Q: What does r²SCAN+rVV10 give for trigonal CdPb₂Cs₃Br₉ in P-3m1?
A: The nearest-neighbour bond length d(Cd–Br) is 2.74 Å, the nearest-neighbour bond length d(Pb–Br) is 2.93 Å and the nearest-neighbour bond length d(Cs–Br) is 4.03 Å.

Q: What does r²SCAN+rVV10 give for YGaI4 in C2/m?
A: The nearest-neighbour bond length d(Y–I) is 2.97 Å and the nearest-neighbour bond length d(Ga–I) is 3.20 Å.

Q: What does r²SCAN give for Sc4CoZn3 in P4/mmm?
A: The nearest-neighbour bond length d(Sc–Co) is 2.76 Å and the nearest-neighbour bond length d(Sc–Zn) is 2.87 Å.

Task: estimate the r²SCAN+rVV10 result for TlNbO3 in R-3.
Answer: nearest-neighbour bond length d(Nb–O) 1.91 Å and nearest-neighbour bond length d(Tl–O) 2.58 Å

Q: What does r²SCAN give for BaAg5Al2 in Immm?
A: The nearest-neighbour bond length d(Ag–Al) is 2.60 Å and the nearest-neighbour bond length d(Ba–Al) is 3.51 Å.

Q: What does r²SCAN give for LiVO2(IO3)2 in P21/c?
A: The nearest-neighbour bond length d(V–O) is 1.62 Å, the nearest-neighbour bond length d(I–O) is 1.79 Å and the nearest-neighbour bond length d(Li–O) is 2.03 Å.

Q: What does r²SCAN+rVV10 give for rhombohedral Y₈SbP₃Te₄ in R-3m?
A: The nearest-neighbour bond length d(Y–P) is 2.81 Å, the nearest-neighbour bond length d(Y–Sb) is 2.96 Å and the nearest-neighbour bond length d(Y–Te) is 3.03 Å.

Q: What does r²SCAN give for La3NbO4S3 in Pna21?
A: The nearest-neighbour bond length d(Nb–O) is 1.91 Å, the nearest-neighbour bond length d(La–O) is 2.38 Å, the nearest-neighbour bond length d(Nb–S) is 2.63 Å and the nearest-neighbour bond length d(La–S) is 2.88 Å.

Task: estimate the r²SCAN result for tetragonal Sn₃Eu₅H in I4/mcm.
Answer: nearest-neighbour bond length d(Eu–H) 2.46 Å, shortest Sn–Sn distance 2.94 Å and nearest-neighbour bond length d(Eu–Sn) 3.33 Å

Q: What does r²SCAN give for orthorhombic NiY₂Si in Amm2?
A: The nearest-neighbour bond length d(Ni–Si) is 2.45 Å and the nearest-neighbour bond length d(Y–Ni) is 2.94 Å.

Q: What does r²SCAN give for monoclinic SnLa₅ in C2/m?
A: The shortest La–La distance is 3.32 Å and the nearest-neighbour bond length d(La–Sn) is 3.47 Å.

Task: estimate the r²SCAN result for trigonal Am₂ThO₆ in P-3m1.
Answer: nearest-neighbour bond length d(Am–O) 2.30 Å and nearest-neighbour bond length d(Th–O) 2.38 Å